DFT results

Q: What does ωB97M-V/SMD//B3LYP-D4 give for In-P bond oxidation in an aqueous medium with H$_2$O$_2$ as the oxidizing agent (InP represented by an In(OH)$_2$(H$_2$O)-PH$_2$ cluster) (2 additional explicit water molecules, 1 M etchant, stepwise oxidation, alternative to the lowest pathway found) (remark: this method missed its lab check; probably too high, as this functional overestimates saddles with a long O-O bond; the metal has fewer neighbors than in many solids, so may react far more easily than its film; the metal may hold too few waters; ωB97M-V's barriers on metals are below measured ones)?
A: The effective activation Gibbs energy at 25 °C (maximum rise above the lowest preceding minimum, reactants included) is 133.4 kJ mol⁻¹.